Computed values

the wet-chemical oxidation of SiGe by aqueous peracetic acid as modeled at the Si-H bond of the Si(GeH3)(SiH3)2-H cluster (3 additional explicit water molecules, 1 M etchant, single-step oxidation) was studied in ωB97M-V/SMD//B3LYP-D4 (remark: this method missed its lab check), where its electronic energy of the transition state relative to the separated reactants (Si-O forms, H-O forms, Si-H breaks, O-O breaks and H transfer) equals 89.9 kJ/mol.